Computed values

Calculations on rhombohedral BaZnFe<sub>6</sub>O<sub>11</sub> (barium zinc iron oxide) [#166] with r2SCAN+U yield an electron mass m* in the basal (ab) plane of 1.8 m₀.
Calculations on cubic Ra<sub>2</sub>LuAmO<sub>6</sub> (radium lutetium americium oxide) [#225] with r2SCAN shifted to the HSE06 gap yield an optical absorption edge at 10 μm⁻¹ (direct transitions only) of 3.32 eV, a direct optical absorption coefficient α at λ = 589 nm of 0.00 per μm and a maximum theoretical PV efficiency for a 0.5-micrometer-thick absorber (direct absorption only) of 2.0 %.